{"formula": "amorphous Hf18Si9Zr6.3O66.7", "xc": "r2SCAN+rVV10", "remark": "a learned potential made the glass", "ε_∞": 3.76, "static dielectric constant (electronic + ionic)": 15.1}
{"formula": "amorphous Si31.1Al2.7O66.2", "xc": "r2SCAN+rVV10", "remark": "a learned potential made the glass; the cells have voids", "average Born effective charge of Al [e]": 2.59, "average Born effective charge of O [e]": -1.61, "average Born effective charge of Si [e]": 3.20}